Computed values

Compound  Case  Theory  Remark  Share of the conduction band minimum on layer 1 from the bottom [%]  Share of the conduction band minimum on layer 2 from the bottom [%]  Share of the conduction band minimum on layer 3 from the bottom [%]  Share of the conduction band minimum on layer 4 from the bottom [%]
4-layer stack of BN in Ab Ca Ab Ba stacking  sites lettered from the bottom, anions in capitals  r2SCAN+rVV10  not checked against measurements  6  22  46  27
a 4-layer stack of WSe2 in AbA BcB CbC BaB stacking  sites lettered from the bottom, anions in capitals  r2SCAN+rVV10  not checked against measurements  19  38  35  9